With r2SCAN ΔSCF on r2SCAN+rVV10 geometries, we obtain for a C atom (bonded to 3 H and C; one of 2 alike) of intact adsorbed iPrOH on bare β-Ga2O3 (010) surface (surface concentration Γ = 0.73 nm⁻²) (remark: its lab check passed, but had no case like this; the surface is metastable, as it has a lower form) a C 1s binding energy (referenced to the vacuum level of the adsorbate-free surface, calibrated to one measured line) of 290.74 eV.
With harmonic transition-state theory on RPBE//rev-vdW-DF2, we obtain for the reaction AlH3(N(CH3)3)* → AlH2(N(CH3)3)* + H* on Ru(0001) precovered with 2.5 acac per nm² (1.59 nm² cell, acac: acetylacetonate) (remark: may be too fast, as any rise to the separated fragments isn't counted) a lg(k_fwd/s⁻¹) at 200 °C of 13.0, a lg(k_fwd/s⁻¹) at 300 °C of 13.1, a lg(k_fwd/s⁻¹) at 400 °C of 13.1 and a base-10 logarithm of the reaction probability per incident gas molecule at 300 °C, if not blocked by the layer of 0.0.